Relaxed structures from a DFT study of Ta substituting for Si at the (131) twin boundary in C54 TiSi2

They can include metastable forms and reference structures, such as a clean host or a free molecule. Learned potentials proposed many of the starting structures, and made any amorphous part.

A periodic cell (Si95TaTi48), relaxed in r2SCAN with the first 24 atoms held:
144
Lattice="6.2638 7.4844 0 -3.5063 7.4844 0 0 0 27.4326" pbc="T T T"
Ti 1.402 2.964 0.413
Si 0.336 5.353 0.404
Si -0.906 8.06 0.448
Si 3.979 8.061 0.448
Ti 2.78 10.448 0.413
Si 1.715 12.837 0.404
Si 0.205 0.773 0.925
Si 1.583 8.257 0.925
Ti -2.142 5.871 0.962
Ti 2.743 5.87 0.962
Si -1.057 3.393 1.124
Si 0.322 10.877 1.124
Si 1.327 4.375 25.55
Ti 0.109 6.912 25.626
Ti 4.994 6.912 25.626
Si 2.706 11.86 25.55
Si -0.995 9.371 25.68
Si 3.89 9.371 25.68
Si -2.344 6.435 25.895
Si 2.541 6.435 25.895
Si 0.037 1.687 26.008
Si 1.417 9.171 26.008
Ti -1.098 4.062 26.09
Ti 0.281 11.545 26.09
Ti 0.248 6.971 2.626
Ti 5.132 6.968 2.621
Si 1.448 4.497 2.733
Si -0.927 9.428 2.667
Si 3.958 9.426 2.663
Si 2.826 11.98 2.728
Ti 0.145 2.37 3.23
Si -1.002 4.826 3.227
Si 3.883 4.826 3.229
Ti 1.524 9.853 3.228
Si -2.201 7.363 3.29
Si 2.686 7.362 3.291
Ti 2.597 3.512 4.99
Si 1.423 5.983 4.96
Si 0.269 8.512 5.006
Si 5.152 8.509 5.005
Ti 3.974 10.99 4.985
Si 2.798 13.467 4.958
Ti -1.022 6.375 5.522
Ti 3.86 6.374 5.531
Si -2.177 8.849 5.5
Si 2.704 8.841 5.498
Si 0.154 3.892 5.562
Si 1.531 11.374 5.567
Si -1.119 2.477 7.208
Si 0.258 9.967 7.221
Si -2.275 5.028 7.275
Si 2.608 5.028 7.293
Ti -3.444 7.501 7.253
Ti 1.438 7.512 7.272
Ti 1.319 2.884 7.832
Si 0.16 5.378 7.779
Si -1.009 7.892 7.846
Ti 2.703 10.355 7.81
Si 1.549 12.863 7.79
Si 3.881 7.883 7.859
Si 0.014 1.512 9.54
Ti -1.093 4.013 9.494
Si -2.293 6.497 9.517
Si 2.591 6.512 9.539
Ti 0.257 11.525 9.504
Si 1.404 9.05 9.64
Si 2.756 11.899 10.024
Si 1.319 4.408 10.112
Ti 0.135 6.866 10.127
Si -1.037 9.383 10.112
Si 3.812 9.409 10.111
Ti 5.023 6.869 10.167
Si 0.045 3.059 11.796
Si -1.149 5.584 11.93
Ti -2.313 7.979 11.879
Ti 2.613 7.995 11.938
Ta 1.417 10.664 11.89
Si 3.689 5.572 11.996
Si 0.122 8.444 12.185
Si 5.063 8.523 12.215
Si 1.29 5.771 12.27
Si 2.692 13.171 12.285
Ti 2.381 3.387 12.41
Ti 3.955 10.887 12.39
Si 1.019 2.092 14.137
Ti -0.027 4.532 14.125
Si 2.454 9.651 14.119
Si -1.215 6.931 14.157
Si 3.686 6.901 14.189
Ti 1.354 12.033 14.231
Si 1.181 6.756 14.571
Si 2.583 14.24 14.583
Ti 4.899 9.103 14.725
Ti 0.025 9.154 14.654
Si 2.411 4.112 14.871
Si 3.833 11.592 14.872
Ti 2.509 8.029 16.314
Si -1.194 5.564 16.387
Si 3.676 5.571 16.422
Ti -2.376 8.011 16.351
Si -0.07 3.005 16.463
Si 1.311 10.478 16.48
Ti 1.231 5.132 16.958
Si 0.078 7.629 17.004
Si 4.957 7.622 17.028
Si -1.129 10.155 16.953
Si 3.762 10.154 16.976
Ti 2.613 12.622 16.959
Si -0.04 1.508 18.697
Ti -1.213 3.987 18.717
Si -2.394 6.467 18.736
Si 2.492 6.467 18.737
Si 1.341 8.993 18.69
Ti 0.162 11.466 18.713
Si 0.055 6.137 19.223
Si 4.937 6.131 19.233
Si 1.227 3.595 19.294
Ti -1.1 8.601 19.255
Ti 3.784 8.601 19.264
Si 2.606 11.081 19.297
Si 2.504 5 20.933
Si 3.882 12.487 20.938
Ti 1.325 7.469 20.989
Ti 6.21 7.47 20.991
Si 0.162 9.943 21.017
Si 5.048 9.944 21.022
Si 1.232 2.113 21.52
Ti 0.064 4.603 21.547
Si 2.609 9.598 21.522
Si -1.115 7.079 21.586
Si 3.77 7.077 21.589
Ti 1.443 12.083 21.552
Ti 2.503 3.464 23.247
Si 0.157 8.468 23.25
Ti 3.882 10.949 23.248
Si 1.351 5.952 23.279
Si 5.041 8.468 23.251
Si 2.73 13.437 23.279
Si 0.058 3.076 23.837
Si -1.08 5.594 23.773
Si 3.804 5.593 23.775
Si 1.436 10.56 23.838
Ti -2.28 8.09 23.869
Ti 2.605 8.089 23.869

A slab (Si95TaTi48), relaxed in r2SCAN with the first 24 atoms held:
144
Lattice="6.2638 7.4844 0 -3.5063 7.4844 0 0 0 38.73" pbc="T T F"
Si 1.315 4.378 17.936
Si 2.694 11.862 17.936
Ti 0.093 6.913 18.009
Ti 4.978 6.913 18.009
Si -1.007 9.375 18.069
Si 3.877 9.375 18.069
Si -2.359 6.437 18.291
Si 2.526 6.437 18.291
Si 0.026 1.689 18.4
Si 1.405 9.173 18.4
Ti -1.11 4.064 18.481
Ti 0.269 11.548 18.481
Ti 1.395 2.971 20.236
Si 0.334 5.364 20.227
Ti 2.774 10.455 20.236
Si 1.713 12.848 20.227
Si -0.907 8.068 20.274
Si 3.978 8.069 20.274
Si 0.205 0.783 20.758
Ti -2.143 5.876 20.789
Ti 2.742 5.876 20.789
Si 1.584 8.267 20.758
Si -1.062 3.403 20.951
Si 0.317 10.887 20.951
Si 1.092 1.936 6.495
Ti -0.034 4.476 6.539
Si -1.268 6.989 6.534
Si 3.617 6.989 6.534
Si 2.471 9.419 6.495
Ti 1.345 11.96 6.539
Si 1.172 6.691 7.026
Si 2.551 14.175 7.026
Si 2.394 4.011 7.105
Ti 0.053 9.141 7.096
Ti 4.938 9.141 7.096
Si 3.773 11.495 7.105
Si -1.223 5.548 8.695
Si 3.662 5.548 8.695
Si -0.027 2.968 8.813
Ti -2.409 7.976 8.791
Ti 2.476 7.976 8.791
Si 1.352 10.452 8.813
Ti 1.215 5.13 9.306
Si -1.108 10.134 9.293
Si 3.777 10.134 9.293
Ti 2.594 12.614 9.306
Si 0.037 7.598 9.37
Si 4.922 7.598 9.37
Si -0.063 1.495 11.052
Ti -1.228 3.973 11.074
Si -2.404 6.454 11.096
Si 2.481 6.454 11.096
Si 1.316 8.979 11.052
Ti 0.151 11.457 11.074
Si 0.042 6.115 11.611
Si 4.926 6.115 11.611
Ti -1.122 8.591 11.649
Ti 3.763 8.591 11.649
Si 1.215 3.588 11.654
Si 2.594 11.073 11.654
Si 2.49 4.987 13.308
Si 3.868 12.472 13.308
Ti 1.314 7.462 13.361
Ti 6.199 7.462 13.361
Si 0.149 9.935 13.394
Si 5.034 9.935 13.394
Si 1.216 2.11 13.899
Ti 0.05 4.591 13.93
Si 2.594 9.594 13.899
Ti 1.429 12.076 13.931
Si -1.128 7.067 13.966
Si 3.757 7.067 13.967
Ti 2.49 3.461 15.626
Si 0.142 8.467 15.631
Si 5.027 8.467 15.632
Ti 3.869 10.945 15.626
Si 1.339 5.949 15.658
Si 2.717 13.433 15.658
Si 0.044 3.076 16.224
Si -1.095 5.591 16.16
Si 3.79 5.59 16.16
Si 1.422 10.56 16.224
Ti -2.293 8.087 16.256
Ti 2.592 8.087 16.256
Ti 0.246 6.982 22.453
Ti 5.13 6.985 22.457
Si -0.932 9.441 22.493
Si 3.953 9.443 22.501
Si 1.444 4.511 22.563
Si 2.824 11.997 22.565
Ti 0.141 2.383 23.063
Si -1.005 4.84 23.061
Si 3.881 4.841 23.061
Si -2.203 7.375 23.124
Si 2.681 7.378 23.123
Ti 1.519 9.868 23.06
Ti 2.594 3.521 24.822
Si 1.42 5.992 24.79
Si 0.264 8.519 24.828
Si 5.143 8.536 24.849
Ti 3.97 11.012 24.824
Si 2.797 13.481 24.797
Si -2.18 8.858 25.33
Si 2.695 8.869 25.348
Si 0.152 3.912 25.413
Ti -1.021 6.387 25.376
Ti 3.859 6.396 25.376
Si 1.529 11.396 25.41
Si -1.126 2.522 27.072
Si -2.289 5.053 27.136
Si 2.587 5.062 27.135
Ti -3.455 7.534 27.089
Ti 1.426 7.509 27.088
Si 0.269 9.99 27.057
Ti 1.333 2.909 27.643
Si 0.146 5.373 27.646
Si 1.537 12.881 27.625
Si -1.01 7.906 27.669
Si 3.855 7.917 27.7
Ti 2.699 10.406 27.689
Si 0.072 1.617 29.421
Si -2.273 6.541 29.37
Si 2.627 6.474 29.45
Ti 0.256 11.491 29.353
Ti -1.15 4.083 29.476
Si 1.456 9.047 29.45
Ti 5.074 6.94 29.909
Si -0.971 9.365 29.884
Si 3.907 9.373 29.926
Ti 0.16 6.885 29.951
Si 1.351 4.441 30.082
Si 2.64 12.008 30.101
Si -0.003 2.92 31.607
Ti -2.245 8.143 31.607
Ti 2.584 8.064 31.644
Si 1.373 10.398 31.728
Ta 3.977 5.449 31.815
Si -1.08 5.639 31.804
Ti 2.414 3.231 32.232
Ti 3.852 10.887 32.188
Si 1.365 5.877 32.254
Si 4.975 8.18 32.269
Si 0.144 8.268 32.261
Si 2.841 13.589 32.357

A slab (Si95TaTi48), relaxed in r2SCAN with the first 24 atoms held:
144
Lattice="6.2638 7.4844 0 -3.5063 7.4844 0 0 0 38.73" pbc="T T F"
Si 1.315 4.378 17.936
Si 2.694 11.862 17.936
Ti 0.093 6.913 18.009
Ti 4.978 6.913 18.009
Si -1.007 9.375 18.069
Si 3.877 9.375 18.069
Si -2.359 6.437 18.291
Si 2.526 6.437 18.291
Si 0.026 1.689 18.4
Si 1.405 9.173 18.4
Ti -1.11 4.064 18.481
Ti 0.269 11.548 18.481
Ti 1.395 2.971 20.236
Si 0.334 5.364 20.227
Ti 2.774 10.455 20.236
Si 1.713 12.848 20.227
Si -0.907 8.068 20.274
Si 3.978 8.069 20.274
Si 0.205 0.783 20.758
Ti -2.143 5.876 20.789
Ti 2.742 5.876 20.789
Si 1.584 8.267 20.758
Si -1.062 3.403 20.951
Si 0.317 10.887 20.951
Si 2.369 8.79 6.215
Si 1.053 1.989 6.455
Ti 0.142 4.589 6.531
Si -1.334 7.041 6.454
Ti 1.664 11.402 6.603
Si 2.577 3.983 6.926
Ta 3.48 6.429 6.852
Si 2.533 14.181 6.864
Si 1.005 6.92 6.96
Ti 4.849 9.16 7
Si 4.04 11.684 7.144
Ti -0.033 9.151 7.202
Si -1.161 5.63 8.725
Ti -2.391 8.028 8.737
Si -0.041 3.028 8.753
Ti 2.45 8.017 8.862
Si 1.32 10.412 8.964
Si 3.697 5.384 9.081
Si 4.944 7.596 9.204
Ti 2.644 12.621 9.246
Ti 1.237 5.195 9.261
Si 3.782 10.15 9.254
Si -1.149 10.202 9.325
Si 0.025 7.651 9.431
Si -0.047 1.525 10.992
Ti -1.22 3.983 11.041
Si -2.407 6.465 11.07
Si 2.463 6.451 11.15
Si 1.321 8.986 11.112
Ti 0.16 11.433 11.138
Si 0.034 6.118 11.623
Si 4.933 6.119 11.593
Ti 3.785 8.582 11.612
Si 1.202 3.584 11.669
Ti -1.127 8.598 11.664
Si 2.621 11.074 11.65
Si 2.49 4.992 13.33
Ti 6.2 7.469 13.335
Si 3.873 12.484 13.296
Ti 1.313 7.449 13.385
Si 0.15 9.923 13.427
Si 5.038 9.943 13.369
Si 1.214 2.117 13.9
Ti 0.048 4.597 13.931
Si 2.6 9.583 13.893
Ti 1.437 12.072 13.929
Si -1.134 7.075 13.972
Si 3.767 7.069 13.968
Ti 2.491 3.458 15.636
Si 0.142 8.461 15.646
Si 5.032 8.47 15.625
Ti 3.87 10.948 15.615
Si 2.717 13.438 15.649
Si 1.336 5.944 15.67
Si 0.043 3.074 16.223
Si -1.097 5.591 16.163
Si 3.793 5.588 16.157
Ti 2.596 8.086 16.249
Si 1.428 10.56 16.223
Ti -2.295 8.088 16.259
Ti 0.247 6.984 22.455
Ti 5.132 6.984 22.455
Si -0.93 9.443 22.5
Si 3.954 9.443 22.5
Si 1.446 4.512 22.565
Si 2.825 11.997 22.565
Ti 0.142 2.383 23.06
Si -1.002 4.841 23.062
Si 3.883 4.841 23.062
Si -2.202 7.376 23.123
Si 2.683 7.376 23.123
Ti 1.521 9.868 23.061
Ti 2.594 3.526 24.824
Si 1.421 5.994 24.792
Si 0.265 8.53 24.842
Si 5.15 8.531 24.841
Ti 3.972 11.01 24.824
Si 2.8 13.478 24.792
Si -2.18 8.864 25.34
Si 2.705 8.864 25.34
Si 0.153 3.91 25.411
Ti -1.021 6.393 25.377
Ti 3.864 6.394 25.377
Si 1.531 11.394 25.412
Si -1.116 2.518 27.073
Si -2.293 5.047 27.125
Si 2.593 5.047 27.125
Ti -3.457 7.523 27.082
Ti 1.428 7.523 27.082
Si 0.263 10.002 27.073
Si 0.148 5.388 27.642
Si 1.527 12.873 27.642
Ti 1.329 2.906 27.659
Si -1.017 7.915 27.689
Si 3.868 7.915 27.689
Ti 2.707 10.39 27.66
Si 0.065 1.583 29.442
Ti -1.116 4.065 29.436
Si -2.295 6.533 29.37
Si 2.59 6.533 29.37
Si 1.444 9.068 29.442
Ti 0.263 11.55 29.436
Ti 0.144 6.907 29.94
Ti 5.029 6.907 29.94
Si -0.979 9.385 29.92
Si 3.906 9.385 29.92
Si 1.332 4.483 30.039
Si 2.71 11.968 30.039
Si 0.065 2.946 31.633
Ti -2.279 8.081 31.645
Ti 2.606 8.081 31.645
Si 1.444 10.431 31.633
Si -1.158 5.634 31.718
Si 3.727 5.635 31.718
Ti 2.522 3.412 32.197
Si 1.284 5.927 32.206
Si 0.14 8.349 32.238
Si 5.025 8.349 32.238
Ti 3.901 10.896 32.197
Si 2.663 13.411 32.206

A slab (Si95TaTi48), relaxed in r2SCAN with the first 24 atoms held:
144
Lattice="6.2638 7.4844 0 -3.5063 7.4844 0 0 0 38.73" pbc="T T F"
Si 1.315 4.378 17.936
Si 2.694 11.862 17.936
Ti 0.093 6.913 18.009
Ti 4.978 6.913 18.009
Si -1.007 9.375 18.069
Si 3.877 9.375 18.069
Si -2.359 6.437 18.291
Si 2.526 6.437 18.291
Si 0.026 1.689 18.4
Si 1.405 9.173 18.4
Ti -1.11 4.064 18.481
Ti 0.269 11.548 18.481
Ti 1.395 2.971 20.236
Si 0.334 5.364 20.227
Ti 2.774 10.455 20.236
Si 1.713 12.848 20.227
Si -0.907 8.068 20.274
Si 3.978 8.069 20.274
Si 0.205 0.783 20.758
Ti -2.143 5.876 20.789
Ti 2.742 5.876 20.789
Si 1.584 8.267 20.758
Si -1.062 3.403 20.951
Si 0.317 10.887 20.951
Si 1.093 1.935 6.495
Ti -0.034 4.475 6.539
Si -1.267 6.989 6.534
Si 3.618 6.989 6.534
Si 2.471 9.419 6.495
Ti 1.345 11.96 6.539
Si 1.173 6.691 7.026
Si 2.551 14.175 7.026
Si 2.394 4.011 7.105
Ti 0.053 9.141 7.096
Ti 4.938 9.141 7.096
Si 3.773 11.495 7.105
Si -1.223 5.548 8.695
Si 3.662 5.548 8.695
Si -0.027 2.968 8.813
Ti -2.409 7.976 8.791
Ti 2.476 7.976 8.791
Si 1.352 10.452 8.813
Ti 1.215 5.13 9.306
Si -1.108 10.134 9.293
Si 3.777 10.134 9.293
Ti 2.594 12.614 9.306
Si 0.037 7.598 9.37
Si 4.922 7.598 9.37
Si -0.063 1.495 11.052
Ti -1.227 3.973 11.074
Si -2.404 6.454 11.096
Si 2.481 6.454 11.096
Si 1.316 8.979 11.052
Ti 0.152 11.457 11.074
Si 0.042 6.115 11.611
Si 4.927 6.115 11.611
Ti -1.122 8.591 11.649
Ti 3.763 8.591 11.649
Si 1.215 3.588 11.654
Si 2.594 11.073 11.653
Si 2.49 4.987 13.308
Si 3.868 12.472 13.308
Ti 1.314 7.462 13.361
Ti 6.199 7.462 13.361
Si 0.15 9.935 13.394
Si 5.035 9.936 13.394
Si 1.216 2.11 13.899
Ti 0.05 4.591 13.931
Si 2.595 9.594 13.899
Ti 1.429 12.076 13.931
Si -1.128 7.067 13.966
Si 3.757 7.067 13.966
Ti 2.49 3.461 15.626
Si 0.143 8.468 15.631
Si 5.028 8.467 15.632
Ti 3.869 10.945 15.626
Si 1.339 5.949 15.657
Si 2.718 13.433 15.657
Si 0.044 3.076 16.224
Si -1.095 5.59 16.16
Si 3.79 5.59 16.16
Si 1.423 10.56 16.224
Ti -2.293 8.087 16.256
Ti 2.592 8.088 16.256
Ti 0.246 6.985 22.456
Ti 5.132 6.982 22.454
Si -0.931 9.444 22.501
Si 3.955 9.441 22.496
Si 1.444 4.514 22.566
Si 2.824 11.994 22.563
Ti 0.142 2.385 23.062
Si -1.002 4.843 23.063
Si 3.881 4.839 23.059
Si -2.202 7.379 23.125
Si 2.684 7.374 23.117
Ti 1.52 9.865 23.058
Ti 2.589 3.535 24.829
Si 1.419 6.004 24.799
Si 0.266 8.539 24.85
Si 5.152 8.52 24.833
Ti 3.972 11.002 24.818
Si 2.803 13.474 24.785
Si -2.181 8.872 25.347
Si 2.706 8.852 25.332
Si 0.148 3.919 25.414
Ti -1.022 6.402 25.377
Ti 3.863 6.388 25.37
Si 1.526 11.389 25.408
Si -1.115 2.491 27.05
Si -2.282 5.033 27.11
Si 2.593 5.059 27.134
Ti -3.447 7.509 27.081
Ti 1.428 7.546 27.106
Si 0.248 10.003 27.08
Si 0.156 5.413 27.647
Ti 2.706 10.363 27.622
Si 1.551 12.862 27.623
Ti 1.312 2.914 27.681
Si -1.02 7.925 27.714
Si 3.873 7.895 27.691
Si 0.039 1.505 29.4
Ti -1.092 4.007 29.366
Si -2.287 6.486 29.362
Si 2.557 6.582 29.41
Ti 0.242 11.607 29.409
Si 1.424 9.207 29.558
Si 3.868 9.354 29.927
Si 2.764 11.858 29.873
Ti 5.027 6.83 29.958
Ti 0.12 6.988 30.021
Si -1 9.469 30.022
Si 1.288 4.529 30.101
Si 0.027 2.882 31.499
Si -1.191 5.537 31.601
Ti -2.351 7.985 31.656
Ti 2.541 8.13 31.71
Ta 1.382 11.025 31.839
Si 3.6 5.779 31.922
Ti 3.929 10.791 32.188
Ti 2.296 3.505 32.303
Si 1.175 5.992 32.25
Si 4.965 8.111 32.323
Si 0.065 8.703 32.271
Si 2.696 13.267 32.339
